Computed values

We ran r²SCAN on a Ga atom (bonded to 5 O; 2.85 Å from the defect) at interstitial H (charge -1; as H on metal; nearest metals Ga at 1.7 Å, In at 2.2 Å, In at 2.8 Å, Ga at 2.9 Å and Ga at 3.1 Å) in amorphous indium gallium oxide with an atomic In:Ga ratio of 2:1 (remark: not checked against measurements; a learned potential made the glass; the structure isn't a minimum in HSE06; usually not the lowest form at this charge; without the cell's charged background, about 0.2 eV higher per unit of positive charge; with the core hole its sign may differ) and found that its Ga 1s BE shift (initial state only) vs. mean Ga BE of the defect-free film is 0.28 eV and its Ga 1s binding energy shift in the initial-state approximation, relative to the same atom without the defect is 0.11 eV.
We ran r²SCAN on a Ga atom (bonded to 4 O; 3.56 Å from the defect) at interstitial H (charge -1; as H on metal; nearest metals Zn at 1.7 Å, Zn at 1.7 Å, Zn at 3.1 Å, Zn at 3.1 Å and Zn at 3.3 Å) in amorphous indium gallium zinc oxide with an atomic ratio of In:Ga:Zn = 1:3:6 (remark: not checked against measurements; a learned potential made the glass; usually not the lowest form at this charge; without the cell's charged background, about 0.2 eV higher per unit of positive charge; with the core hole its sign may differ) and found that its Ga 1s BE shift (initial state only) vs. mean Ga BE of the defect-free film is -0.21 eV and its Ga 1s binding energy shift in the initial-state approximation, relative to the same atom without the defect is -0.04 eV.
When a Ga atom (bonded to 4 O; 3.50 Å from the defect) at interstitial H (charge -1; as H on metal; nearest metals Ga at 1.5 Å, In at 2.7 Å, Ga at 2.8 Å, Ga at 3.5 Å and Ga at 3.6 Å) in amorphous indium gallium oxide with an atomic In:Ga ratio of 1:2 is calculated with r²SCAN (remark: not checked against measurements; a learned potential made the glass; usually not the lowest form at this charge; includes a lasting rearrangement of the glass; without the cell's charged background, about 0.2 eV higher per unit of positive charge; with the core hole its sign may differ), the Ga 1s BE shift (initial state only) vs. mean Ga BE of the defect-free film is -0.06 eV and the Ga 1s binding energy shift in the initial-state approximation, relative to the same atom without the defect is 0.14 eV.
We ran r²SCAN on a Ga atom (bonded to 5 O; 2.50 Å from the defect) at an O vacancy with one H 3.0 Å away (charge -1; as H on metal; the missing O was bonded to 3 Ga; the metals nearest to the vacant site are Ga at 1.0 Å, Ga at 1.8 Å, Ga at 2.5 Å, Ga at 3.0 Å and Ga at 3.2 Å) in non-crystalline Ga2O3 (remark: not checked against measurements; a learned potential made the glass; metals trap two of the electrons; includes a lasting rearrangement of the glass; without the cell's charged background, about 0.2 eV higher per unit of positive charge; with the core hole its sign may differ) and found that its Ga 1s BE shift (initial state only) vs. mean Ga BE of the defect-free film is -0.47 eV and its Ga 1s binding energy shift in the initial-state approximation, relative to the same atom without the defect is -0.34 eV.
When a Ga atom (bonded to 4 O; 2.59 Å from the defect) at interstitial H (charge +1; as a hydroxyl; nearest metals Ga at 2.4 Å, Ga at 2.6 Å, In at 2.7 Å, Ga at 2.8 Å and Ga at 3.0 Å) in amorphous In-Ga-Zn oxide (In:Ga:Zn = 2:3:1) is calculated with r²SCAN (remark: not checked against measurements; a learned potential made the glass; without the cell's charged background, about 0.2 eV higher per unit of positive charge; with the core hole its sign may differ), the Ga 1s BE shift (initial state only) vs. mean Ga BE of the defect-free film is 0.11 eV and the Ga 1s binding energy shift in the initial-state approximation, relative to the same atom without the defect is 0.03 eV.
We ran r²SCAN on a Ga atom (bonded to 4 O; 3.99 Å from the defect) at an O vacancy holding one H (charge -1; as H on metal; the missing O was bonded to 2 Ga and 1 Zn; nearest metals Ga at 1.6 Å, Ga at 1.6 Å, Zn at 2.3 Å, Ga at 2.9 Å and Ga at 3.1 Å) in amorphous gallium zinc oxide with an atomic Ga:Zn ratio of 5:1 (remark: not checked against measurements; a learned potential made the glass; metals trap two of the electrons; without the cell's charged background, about 0.2 eV higher per unit of positive charge; with the core hole its sign may differ) and found that its Ga 1s BE shift (initial state only) vs. mean Ga BE of the defect-free film is 0.22 eV and its Ga 1s binding energy shift in the initial-state approximation, relative to the same atom without the defect is 0.09 eV.
We ran r²SCAN on a Ga atom (bonded to 5 O; 3.48 Å from the defect) at interstitial H (charge -1; as H on metal; nearest metals Zn at 1.6 Å, Zn at 1.7 Å, Zn at 2.8 Å, Ga at 3.0 Å and Zn at 3.1 Å) in amorphous Ga-Zn oxide (Ga:Zn = 2:1) (remark: not checked against measurements; a learned potential made the glass; usually not the lowest form at this charge; without the cell's charged background, about 0.2 eV higher per unit of positive charge; with the core hole its sign may differ) and found that its Ga 1s BE shift (initial state only) vs. mean Ga BE of the defect-free film is -0.33 eV and its Ga 1s binding energy shift in the initial-state approximation, relative to the same atom without the defect is -0.13 eV.
When a Ga atom (with a share of the trapped electrons; neighbours O at 1.89, 1.89 and 1.99 Å; nearest metal Ga at 2.43 Å; 1.57 Å from the defect) at an O vacancy (charge 0; the missing O was bonded to 3 Ga; nearest metals Ga at 1.5 Å, Ga at 1.6 Å, Ga at 2.6 Å, Ga at 3.5 Å and Zn at 3.5 Å) in amorphous In-Ga-Zn oxide (In:Ga:Zn = 1:4:1) is calculated with r²SCAN (remark: not checked against measurements; a learned potential made the glass; with the core hole its sign may differ), the Ga 1s BE shift (initial state only) vs. mean Ga BE of the defect-free film is 0.24 eV and the Ga 1s binding energy shift in the initial-state approximation, relative to the same atom without the defect is -0.11 eV.